## GeSi₃ [No. 166]
DFT (r2SCAN) results
volume: 20.7 Å³/atom